{"formula": "A15 Mo3Al", "sg": "Pm-3n", "xc": "rev-vdW-DF2", "E_f [eV atom⁻¹]": -0.23}
{"formula": "loss of NH3 from CoCl2(NH3) to give CoCl2 in the gas phase", "xc": "PBE0-D3(BJ)//ωB97X-D3(BJ)", "remark": "not checked against measurements", "bond strength (BDE, 0 K) [eV]": 1.12}
{"formula": "the aqueous cleavage of the B-O bond of [B(OH)F2-OSiH3]⁻ (a cluster model of borosilicate glass) by water", "case": "3 further explicit waters, in pure water, dissociative path", "xc": "PBE0-D3(BJ)/SMD//B3LYP-D4", "remark": "this method missed its lab check; rough, as its top isn't a saddle", "free energy of activation ΔG_act (25 °C, max. rise from reactants or any prior minimum) [kJ/mol]": 97.8, "log10 of the per-bond transition state theory rate in s⁻¹ at 25 °C in pure H2O": -4.3}
{"formula": "AlBr2I* ⟶ AlBr2* + I* at the Al-terminated (110) facet of γ-phase TiAl", "xc": "rev-vdW-DF2", "remark": "the saddle is mainly another motion than the bond's breaking", "length of the breaking Al-I bond in the transition state [Å]": 2.82, "absolute value of the transition-state imaginary frequency, frozen slab [1/cm]": 17, "Bader charge on the adsorbate in the transition state (net) [e]": -1.22, "zero-point energy correction to the forward activation energy [eV]": 0.00}
{"formula": "isolated Ni atom on defective free-standing ML 1H-MoS2 (one V_S, upper S sublayer)", "xc": "RPBE on r2SCAN+rVV10 geometries", "remark": "not checked against measurements", "through-layer migration barrier for an atom landing on the upper face, relative to its landing site [eV]": 4.30, "permeation barrier through the sheet from the lower side, relative to the adsorption site where the atom lands [eV]": 3.38}
{"formula": "initially clean W(110) after adsorption of 28.3 O atoms per nm²", "case": "removal of one surface atom as WO2(g), A = 0.85 nm² per surface cell", "xc": "rev-vdW-DF2//r2SCAN+rVV10", "remark": "not checked against measurements; a rebuilt layer, which a real surface needn't reach; an upper bound", "ΔE_removal at the most favorable site found, with any ligands drawn from the surface [eV]": 7.40}
{"formula": "a-InZnO (In:Zn = 1:5)", "case": "Zn atom (bonded to 4 O at 1.95 to 2.05 Å), pristine structure from quench run 2", "xc": "HSE06 on r2SCAN geometries", "remark": "such values missed their lab check; a learned potential made the glass", "⁶⁷Zn NQCC (C_Q) [MHz]": 22.0}
{"formula": "the gas-phase ion-pair formation e⁻ + C2F5Br → CF2BrCF2⁺ + F⁻ + e⁻", "case": "parent molecule: bromopentafluoroethane", "xc": "PBE0-D3(BJ)//ωB97X-D3(BJ)", "remark": "not checked against measurements", "reaction threshold energy from thermochemistry at 0 K [eV]": 10.62}
{"formula": "NO adlayer on Si-terminated Mo3Si(110)", "case": "lateral cell area: 1.35 nm²", "xc": "r2SCAN+rVV10//rev-vdW-DF2", "remark": "not checked against measurements; at best metastable in rev-vdW-DF2; a forced packing, past saturation; may be too high, as it was run without spin", "average E_ads at 17.7 adsorbates/nm², negative for exothermic adsorption [eV]": -1.02}
{"formula": "gallium(III) nitride", "case": "substitutional lanthanum impurity at the gallium site (La(Ga)), electrically neutral, 1x10^20 defects/cc", "xc": "HSE06 (partly with r2SCAN force constants) + T-matrix and Boltzmann transport", "remark": "the same calculation in r2SCAN missed its lab check; from a small supercell, whose images affect the defect strongly", "mean rate of pure mass-difference scattering of phonons by defects at 1 THz [ns⁻¹]": 0.046, "mean rate of pure mass-difference scattering of phonons by defects at 1.5 THz [ns⁻¹]": 0.27, "mean rate of pure mass-difference scattering of phonons by defects at 2 THz [ns⁻¹]": 1.0, "mean rate of pure mass-difference scattering of phonons by defects at 3 THz [ns⁻¹]": 12, "mean rate of pure mass-difference scattering of phonons by defects at 4 THz [ns⁻¹]": 75, "mean rate of pure mass-difference scattering of phonons by defects at 6 THz [ns⁻¹]": 27}
{"formula": "gaseous O2", "xc": "PBE0-D3(BJ)", "magnitude of the electric dipole moment, μ [D]": 0.00, "orbital energy of the HOMO, ε_HOMO [eV]": -8.87, "theoretical frontier orbital energy gap [eV]": 6.10, "zero-point correction [kJ/mol]": 10.2, "standard molar entropy at 298 K [J/(mol K)]": 205}
{"formula": "electron-impact cracking of CF4 gas to CF3⁺ + F + 2e⁻", "xc": "ωB97M-V//ωB97X-D3(BJ)", "reaction threshold energy from thermochemistry at 0 K [eV]": 14.51}
{"formula": "H2 adsorbed on Ru(0001) precovered with 1.9 dmpd per nm²", "case": "1.59 nm² cell, dmpd: 2,4-dimethylpentadienyl", "xc": "rev-vdW-DF2", "remark": "an adsorbed state may be short-lived", "minimum adsorbate–surface H–Ru distance [Å]": 1.70, "r(H–H) within the adsorbate [Å]": 0.97}
{"formula": "initially clean anatase TiO2(101) after adsorption of 2.6 HF/nm²", "case": "A = 1.16 nm² per surface cell", "xc": "r2SCAN+rVV10", "Q_Bader (mean, before modification) of surface Ti that ends up bonded to 1 added F [e]": 2.30, "mean net atomic charge (Bader) after modification, surface Ti with 1 added F neighbours [e]": 2.42, "mean interatomic distance, prior to modification, along the Ti–O back bonds that stay intact, for surface Ti binding 1 added F [Å]": 1.912, "final mean length of surviving Ti–O back bonds at surface Ti coordinated by 1 added F [Å]": 1.976}
{"formula": "2H-MoTe2", "sg": "P63/mmc", "case": "P on Mo's site", "xc": "DD-RSH-CAM", "closest phosphorus–tellurium distance, charge state +1 [Å]": 2.61, "off-centre displacement of the P atom at charge +1 [Å]": 1.10, "closest phosphorus–tellurium distance, charge state 0 [Å]": 2.61, "off-centre displacement of the P atom at charge 0 [Å]": 1.07, "closest phosphorus–tellurium distance, charge state -1 [Å]": 2.60, "off-centre displacement of the P atom at charge -1 [Å]": 1.04}
{"formula": "reduced-density amorphous InGaZnO4 (ρ = 4.75 g cm⁻³)", "case": "Zn atom (bonded to 3 O; to 4 O without the defect; 2.41 Å from the defect) at an O vacancy (charge 0; the missing O was bonded to 1 In, 1 Ga and 1 Zn; nearest metals In at 1.7 Å, Ga at 1.7 Å, Zn at 2.4 Å, Ga at 3.0 Å and Zn at 3.7 Å)", "xc": "LAK on r2SCAN geometries", "remark": "such values missed their lab check; a learned potential made the glass", "⁶⁷Zn NQCC (C_Q) [MHz]": 49.1}